First-principles data

At the PBEsol+SOC + Boltzmann transport level, bcc W(110) with a flat, clean surface (primitive surface cell) (remark: the same calculation in r2SCAN missed its lab check) shows a 1 - p (0 for a specular surface) of 0.066, a Δρ·d per surface, thick-film limit, averaged over current directions of 1.05 μΩ cm nm, a (ρ − ρ<sub>bulk</sub>)·d per surface of a thick film, current parallel to [001] of 0.52 μΩ cm nm, a (ρ − ρ<sub>bulk</sub>)·d per surface of a thick film, current parallel to [1-10] of 1.57 μΩ cm nm, a degree of diffuse electron scattering 1 - p without relaxation (0 when purely specular) of 0.069 and a Δρ·d per surface, thick-film limit, p = 0 of 15.76 μΩ cm nm.
According to PBEsol+SOC + Boltzmann transport, clean, flat face-centered cubic Ir(511) surface (p(1×1) cell) (remark: the same calculation in r2SCAN missed its lab check) has a 1 - p (0 for a specular surface) of 0.713, a Δρ·d per surface, thick-film limit, averaged over current directions of 5.53 μΩ cm nm, a (ρ − ρ<sub>bulk</sub>)·d per surface of a thick film, current parallel to [01-1] of 4.10 μΩ cm nm, a (ρ − ρ<sub>bulk</sub>)·d per surface of a thick film, current parallel to [2-5-5] of 6.96 μΩ cm nm, a degree of diffuse electron scattering 1 - p without relaxation (0 when purely specular) of 0.681 and a Δρ·d per surface, thick-film limit, p = 0 of 7.75 μΩ cm nm.
At the LAK + Boltzmann transport level, O/Cu(110) (fcc Cu) at 3.7 O atoms/nm² after random deposition and annealing (mean over 2 configurations, 108 Å² surface unit cell) (remark: the same calculation in r2SCAN missed its lab check) shows a 1 - p (0 for a specular surface) of 0.628, a Δρ·d per surface, thick-film limit, averaged over current directions of 8.28 μΩ cm nm, a (ρ − ρ<sub>bulk</sub>)·d per surface of a thick film, current parallel to [1-10] of 7.99 μΩ cm nm and a (ρ − ρ<sub>bulk</sub>)·d per surface of a thick film, current parallel to [001] of 8.56 μΩ cm nm.
According to LAK + Boltzmann transport, bcc Mo(100) roughened by 0.5 monolayer of its own atoms on random lattice sites and then with 3.8 Cl atoms per nm², deposited at random and annealed (mean over 2 configurations, 159 Å² surface unit cell) (remark: the same calculation in r2SCAN missed its lab check; the bare face reconstructs in this cell) has a 1 - p (0 for a specular surface) of 0.827 and a resistivity size-effect coefficient per surface, Δρ × t, thick-film limit of 11.12 μΩ cm nm.
According to LAK + Boltzmann transport, hcp Ru(10-10) roughened by 0.75 monolayer of its own atoms on random lattice sites (mean of 2 samples, cut with its top layer 0.78 Å above the next, 92 Å² surface cell) (remark: the same calculation in r2SCAN missed its lab check) has a 1 - p (0 for a specular surface) of 0.810, a Δρ·d per surface, thick-film limit, averaged over current directions of 5.47 μΩ cm nm, a (ρ − ρ<sub>bulk</sub>)·d per surface of a thick film, current parallel to [1-210] of 7.47 μΩ cm nm and a (ρ − ρ<sub>bulk</sub>)·d per surface of a thick film, current parallel to [0001] of 3.49 μΩ cm nm.